Calculated properties

a-InGaZnO4 (cooling rate 270 K/ps), Zn atom (bonded to 5 O at 1.93 to 2.50 Å), defect-free, melt-quenched sample 2 by LAK on r²SCAN geometries (remark: such values missed their lab check; a learned potential made the glass) -> electric quadrupole interaction constant C_Q(⁶⁷Zn) 25.5 MHz